{"compound": "a free-standing (111) film of 5 cation layers cut from monoclinic (P21/c) HfO2", "system": "with 1 × (O replaced by 2 Cl) on each face per 49 Å² cell", "method": "one-shot HSE06 on r²SCAN+rVV10 orbitals and geometries", "remark": "not checked against measurements; the k-mesh can miss a band edge", "ionisation energy I (mean of top and bottom faces) [eV]": 8.28, "EA (average of both surfaces) [eV]": 3.17, "calculated band gap (counting any surface states) [eV]": 5.11}
{"compound": "free-standing (110) slab of monoclinic (P21/c) ZrO₂ with 8 cation layers", "system": "3 O replaced by NH on each surface per 39 Å² cell", "method": "r²SCAN+rVV10", "remark": "the same calculation in HSE06 missed its lab check; sensitive to the arrangement of H; the k-mesh can miss a band edge", "E_vac − E_VBM(bulk) averaged over both surfaces [eV]": 5.42}